First-principles data

amorphous Ta36Si24N40, melt-quenched by LDA on PBEsol geometries (remark: a learned potential made the glass) → total DOS per atom at the Fermi energy 0.32 states/(eV atom)
cubic TaC (space group Fm-3m, #225), randomly distributed B_C substitutional defects, concentration 24% on the carbon sublattice, 12.0 per 100 sites overall by r2SCAN on PBEsol geometries → g(E<sub>F</sub>), electronic density of states per atom at the Fermi level 0.27 states/(eV atom)
cubic RhAl (space group Pm-3m, #221), oxygen atoms inserted at random interstitial positions, concentration of 11.8 per 100 host sites by LDA on PBEsol geometries (remark: not fully relaxed) → g(E<sub>F</sub>), electronic density of states per atom at the Fermi level 0.31 states/(eV atom)
Al5W (space group P6322), randomly placed Al atoms on W sites, 6.2 per 100 lattice sites, or 38% of the W sites by LDA on PBEsol geometries → g(E<sub>F</sub>), electronic density of states per atom at the Fermi level 0.36 states/(eV atom)
hexagonal Co (space group P6<sub>3</sub>/mmc, #194), self-supporting film (orientation (0001), thickness 0.4 nm), 2 ML thick by RPBE on rescaled PBEsol geometries → g(E<sub>F</sub>), electronic density of states per atom at the Fermi level 0.788 states/(eV atom)
cubic Rh (space group Fm-3m, #225), self-supporting film (orientation (100), thickness 1.71 nm), 9 ML thick by PBEsol + non-self-consistent spin-orbit coupling on rescaled r2SCAN geometries → g(E<sub>F</sub>), electronic density of states per atom at the Fermi level 1.33 states/(eV atom)
cubic PtAl (space group P2<sub>1</sub>3, #198), self-supporting film (orientation (111), thickness 0.56 nm), 8-atomic-layer slab, asymmetrically terminated, top ending in Pt and truncated 0.87 Å above the next Al layer by RPBE on rescaled r2SCAN geometries → g(E<sub>F</sub>), electronic density of states per atom at the Fermi level 0.416 states/(eV atom)
cubic Al<sub>3</sub>Sc (space group Pm-3m, #221), self-supporting film (orientation (110), thickness 0.72 nm), 5 atomic layers thick, Al-terminated top and bottom, top side covered with 4.2 ordered N adatoms per nm² by PBEsol on rescaled r2SCAN geometries → density of states at the Fermi energy per conductor atom 0.654 states/(eV atom)
orthorhombic Rh<sub>2</sub>Si (space group Pnma, #62), randomly distributed Si vacancies, concentration 19% on the silicon sublattice, 6.2 per 100 sites overall by LDA on PBEsol geometries (remark: the perfect host distorts too) → g(E<sub>F</sub>), electronic density of states per atom at the Fermi level 0.74 states/(eV atom)
Os (space group P63/mmc), free-standing 1.5 nm diameter [0001] nanowire, 54 atoms per repeat by PBEsol on rescaled r2SCAN geometries (remark: functionals differ widely on its moments) → g(E<sub>F</sub>), electronic density of states per atom at the Fermi level 1.44 states/(eV atom)
tetragonal WSi<sub>2</sub> (space group I4/mmm, #139), self-supporting film (orientation (110), thickness 1.82 nm), 8 ML thick by PBEsol + non-self-consistent spin-orbit coupling on rescaled r2SCAN geometries → g(E<sub>F</sub>), electronic density of states per atom at the Fermi level 0.407 states/(eV atom)
Cu (space group Fm-3m), randomly placed interstitial H atoms, 12.0 per 100 lattice sites by r2SCAN on PBEsol geometries → g(E<sub>F</sub>), electronic density of states per atom at the Fermi level 0.24 states/(eV atom)
hexagonal Ru (space group P6<sub>3</sub>/mmc, #194), oxygen atoms inserted at random interstitial positions, concentration of 12.0 per 100 host sites by DFT-PBEsol → g(E<sub>F</sub>), electronic density of states per atom at the Fermi level 0.81 states/(eV atom)
MoP (space group P-6m2), free-standing 1.13 nm thick (11-20) film, 7 atomic layers by PBEsol on rescaled r2SCAN geometries (remark: functionals differ widely on its moments) → g(E<sub>F</sub>), electronic density of states per atom at the Fermi level 0.726 states/(eV atom)
amorphous W<sub>65</sub>O<sub>35</sub> (a-W<sub>65</sub>O<sub>35</sub>), amorphized by a melt-quench cycle by LDA on PBEsol geometries (remark: its elements have begun to separate, so it may depend on the cell's size; not fully relaxed; a learned potential made the glass) → total DOS per atom at the Fermi energy 0.47 states/(eV atom)
cubic Ir (space group Fm-3m, #225), self-supporting film (orientation (111), thickness 1.11 nm), slab of 5 atomic layers, ordered N adlayer (7.8 atoms/nm²) on the top surface by RPBE on rescaled r2SCAN geometries → density of states at the Fermi energy per conductor atom 1.24 states/(eV atom)